First-principles data

Compound & Space group & System & Functional & Remark & Result & experimental value \\
\hline
ordered Sn0.1875Si0.8125 & Cm & neutral Li_i center, cell size N_atoms = 32 & HSE06 & - & calculated widest gap near the Fermi level 0.660 eV; calculated gap between filled and empty levels 0.000 eV & - \\
layered perovskite Rb2NiF4 & - & Cu_Ni center, 1 in every 4 substituted & HSE06 & doubtful & calculated widest gap near the Fermi level 3.976 eV & - \\
CdHg2Zn2Se5 & Cm & Mn_Zn center (site 1 of 2), 1 in every 6 substituted & PBE0-1/3 & - & calculated widest gap near the Fermi level 2.015 eV; calculated gap between filled and empty levels 2.015 eV; net spin moment of the cell 5 μB; largest spin moment on one atom 4.606 μB & - \\
Ga5AlN6 & C222 & neutral N vacancy (next to 1 Al and 3 Ga), 24-atom cell & mBJ & - & calculated widest gap near the Fermi level 2.337 eV; calculated gap between filled and empty levels 0.000 eV & - \\
Mg2SiO4 & P-3m1 & C_O center (site 1 of 2), 1 in every 24 substituted & HSE06 & - & calculated widest gap near the Fermi level 3.763 eV; calculated gap between filled and empty levels 3.763 eV; net spin moment of the cell 2 μB; largest spin moment on one atom 0.814 μB & undoped Mg2SiO4 (forsterite, Pnma): band gap 8.7 eV (300 K, normal-incidence specular reflectance) \\
CdAl4As4Se & R3m & S_As center (site 1 of 4), 1 in every 16 substituted & r2SCAN+D3(BJ)-ATM & - & calculated widest gap near the Fermi level 1.687 eV; calculated gap between filled and empty levels 0.000 eV & - \\
Cs2Hg3Ge2S8 & P-1 & - & r2SCAN & - & calculated widest gap near the Fermi level 2.270 eV; calculated gap between filled and empty levels 2.270 eV & - \\
ZrSn3S8 & P3m1 & P_S center (site 4 of 8), 1 in every 24 substituted & HSE06+D3(BJ) & - & calculated widest gap near the Fermi level 0.932 eV; calculated gap between filled and empty levels 0.932 eV; net spin moment of the cell 1 μB; largest spin moment on one atom 0.454 μB & - \\
Cs4BeP2 & R-3m & neutral Va_Be center, cell size N_atoms = 28 & LAK & - & calculated widest gap near the Fermi level 0.763 eV; calculated gap between filled and empty levels 0.435 eV & - \\
vacancy-ordered double perovskite Cs2TeI6 & - & neutral Te_i center, cell size N_atoms = 36 & vdW-DF & - & calculated widest gap near the Fermi level 0.856 eV; calculated gap between filled and empty levels 0.856 eV & undoped Cs2TeI6 (Fm-3m): band gap 1.5 eV (indirect) \\
LaFAt2 & R3m & Cl substituting for At (site 1 of 2), 1 in 14 & HSE06+D3(BJ) & - & calculated widest gap near the Fermi level 3.135 eV; calculated gap between filled and empty levels 3.135 eV & - \\
Al7P2As5 & I-4m2 & neutral P interstitial, 70-atom cell & r2SCAN & - & calculated widest gap near the Fermi level 0.823 eV; calculated gap between filled and empty levels 0.823 eV & - \\
MgIn2GeN4 & I-42m & - & r2SCAN+rVV10 & - & calculated widest gap near the Fermi level 1.236 eV; calculated gap between filled and empty levels 1.236 eV & - \\
ZnInAlTe4 & I-4 & Zr substituting for In, 1 in 5 & GAM & - & calculated widest gap near the Fermi level 1.177 eV; calculated gap between filled and empty levels 0.187 eV & - \\
Be3ZnS2Se2 & Cmm2 & - & PBEsol & - & calculated widest gap near the Fermi level 2.322 eV; calculated gap between filled and empty levels 2.322 eV & - \\
ordered Mg0.5Cd0.5S & R3m & neutral Mg_i center, cell size N_atoms = 32 & PBEsol & - & calculated widest gap near the Fermi level 1.071 eV; calculated gap between filled and empty levels 0.218 eV & - \\